Computed values

crystal & symmetry & theory & result \\
\hline
MgPb$_4$Se$_2$Te$_3$ & R3m, #160 & HISS & theoretical min. direct gap 1.507 eV; directionally averaged hole effective mass (harmonic mean) 0.654 m₀ \\
Ir$_2$ZnAl & P4/mmm, #123 & SevenNet-0 (machine-learned potential) & polycrystalline shear modulus in the Voigt-Reuss-Hill approximation 34.32 GPa; E$_{Hill}$ 98.25 GPa; C11 284.5 GPa; C12 260.9 GPa; C13 218.3 GPa; C33 237.5 GPa \\